formula & functional & remark & ΔH$_{f}$ [eV atom⁻¹] & observed \\
\hline
orthorhombic dimolybdenum carbide & LDA & doubtful: it includes the strain energy of another functional's geometry & -0.2 & formation enthalpy -52.3 kJ/mol (orthorhombic, 298 K) \\